Calculated properties

C_Ga at the Ga core of the 30° Shockley partial dislocation in GaAs (gallium arsenide) (F-43m) (Burgers vector 1/6⟨112⟩, line along ⟨110⟩, glide plane (111), core structure: glide set, with its core atoms paired along the line, one defect per 16.0 Å of line) was studied in r2SCAN meta-GGA, where its shortest interatomic distance to C at the core in charge state +1 equals 2.04 Å, its Löwdin atomic charge of C at the dislocation core (defect charge state +1) equals -0.54 e, its core-centre distance of the minimum-energy site, charge +1 equals 0.8 Å and its excess Voronoi volume, in the undecorated dislocation core, of the lowest-energy site for defect charge +1 equals -0.4 %.
Interstitial carbon atom at a pure-edge Lomer dislocation in Si (silicon) (Fd-3m) (Burgers vector 1/2⟨110⟩, line along ⟨110⟩, glide plane (001), core structure: 5/7 ring, one defect per 15.4 Å of line) was studied in r2SCAN meta-GGA (remark: the crystal between the cell's cores is strongly sheared), where its distance between carbon and its closest atom in the bulk, charge 0 equals 1.73 Å, its Löwdin charge of C in the bulk, charge state 0 equals -1.02 e and its relaxation volume in the bulk, charge state 0 equals 7.9 Å³.